TaCu₂Al (P4mm) by LDA -> near-Fermi-level density of states (DOS, window half-width ≈ 0.4 eV) 0.384 states/eV per atom
Y₂CrCo₂Al (C2/m) by r²SCAN -> calculated band gap Eg 0.00 eV
Sc3CP (Cmcm), N substituting for C, 1 in 6 by r²SCAN (remark: doubtful: the average over energy may be far from the value at the Fermi level itself, and can even change the other way) -> near-Fermi-level density of states (DOS, window half-width ≈ 0.4 eV) 0.675 states/eV per atom
TaPd₂Cu (I4/mmm), (100)-oriented surface, 7.7 Å film by rev-vdW-DF2 -> calculated band gap Eg 0.00 eV
Ra₂AuO₃ (Immm), (100)-oriented surface, 7.7 Å film by HSE06 (remark: doubtful: it includes the strain energy of another functional's geometry) -> surface energy per unit area 0.73 J/m²
LiCdBO3 (P-1), (001) surface, 11.0 Å film by r²SCAN -> surface energy per unit area 0.40 J/m²
FeIr₃Zn₂ (Cmmm), neutral Va_Zn (site 1 of 3), 36-atom cell, from the pure elements by PET-OMat-S (machine-learned potential) -> formation enthalpy 2.13 eV
SrPb2SnTe4 (P4/mmm), neutral Sn-on-Te antisite (next to 2 Pb and 4 Sn), 32-atom cell, from the pure elements by r²SCAN -> formation enthalpy 2.03 eV
VCrFeSi (F4̄3m), (110)-oriented surface, 4.0 Å film by r²SCAN (remark: doubtful) -> net spin moment 0.74 μB per atom
In₂CrO₆ (I4̄2m) by DD-r2SCANH -> calculated band gap Eg 3.51 eV
MgAgCuIn (F4̄3m), (110)-oriented surface, 9.2 Å film by HSE06 (remark: doubtful: it includes the strain energy of another functional's geometry) -> surface energy per unit area 0.79 J/m²
La₂Pd₂In (P4/mbm), Pt_Pd, 1 in 12 by r²SCAN -> a-axis lattice constant 7.947 Å, c lattice constant 3.936 Å, ⟨dNN⟩ (dopant site, 9-fold coordination) 3.059 Å, atomic volume change ΔΩ/Ω0 -0.002 %
MnCu₂Al Heusler alloy, Si_Al, 12.5% Si by PBEsol+DMFT -> maximum long-time d-shell magnetic moment in the paramagnetic phase 3.347 μB, max. instantaneous d moment 3.519 μB
Pd₅Ag (P4/mmm), neutral Va_Pd (site 2 of 3), 54-atom cell, Pd-rich by HSE06 (remark: doubtful: it includes the strain energy of another functional's geometry) -> formation enthalpy 1.35 eV
Sc4InSnC2 (P-6m2) by HSE06 (remark: doubtful: it includes the strain energy of another functional's geometry) -> heat of formation -0.76 eV atom⁻¹
Pt₄Cu₂Al₉ (P3m1), In_Al (site 6 of 9), 1 in 27 by r2SCAN+SOC (remark: doubtful: it includes the strain energy of another functional's geometry) -> substitution energy 0.80 eV
ZrSn₄S₁₀ (C2/m) by r2SCAN+D3(BJ)-ATM -> heat of formation -0.82 eV atom⁻¹
Cd₃Hg₄ZnTe₈ (Pm), neutral Va_Cd (site 3 of 3), 32-atom cell by HSE06 -> calculated largest gap near EF 0.653 eV, calculated highest occupied to lowest unoccupied eigenvalue gap 0.000 eV
Na₂NiO₂ (Cmc2₁), neutral Va_Ni, 30-atom cell by r²SCAN -> total spin moment ms of the cell 2 μB, maximum local spin moment 0.551 μB
Pt2Se3Te, neutral Pt vacancy (next to 5 Se and 1 Te) in a sheet, 24-atom cell by r²SCAN (remark: doubtful) -> work function 5.29 eV
V₃Cr (P4/mmm), (110)-oriented surface, 6.2 Å film by HSE06 -> work function 4.97 eV
HoB₁₂ (Fm3̄m), (001)-oriented surface, 3.7 Å film by PBEsol -> net spin moment 0.30 μB per atom
Ti₂HgBr₄ (C2/m) by MS0 (remark: doubtful: it includes the strain energy of another functional's geometry) -> heat of formation -1.05 eV atom⁻¹
MgScPt (Pnma), (001)-oriented surface, 12.4 Å film by HSE06 -> work function 3.35 eV
YAsO (Imm2), (100)-oriented surface, 3.9 Å film by HSE06 -> calculated smallest direct gap 1.113 eV
Sr₂CaIn₂As₄ (C2/m) by HSE06 -> calculated band gap Eg 0.93 eV
InSbO₃ (R3m), Ge_Sb, 1 in 7 by HSE06 -> calculated largest gap near EF 2.286 eV, calculated highest occupied to lowest unoccupied eigenvalue gap 2.286 eV, total spin moment ms of the cell 1 μB, maximum local spin moment 0.156 μB
AgBS₂ (R3c) by r²SCAN -> Voigt–Reuss–Hill shear modulus 8.62 GPa, modulus of elasticity (Hill average) 23.77 GPa, elastic stiffness c11 67.58 GPa, elastic stiffness c12 36.19 GPa
EuVO₄, (001) slab, about 11 Å thick, with Se for the outermost O by HSE06 (remark: doubtful: the k-mesh, or the interpolation on it, may be too coarse) -> net spin moment 1.14 μB per atom
ZnCdSn₂As₃Sb (P1) by B1WC -> calculated band gap Eg 0.39 eV
Sr4Sb2O (I4mm) by SCAN+rVV10 -> average electron effective mass 0.24 m0
NbV2Ga2 (C2/m), neutral Nb vacancy, 30-atom cell, from the pure elements by PET-OMat-S (machine-learned potential) -> formation enthalpy 2.09 eV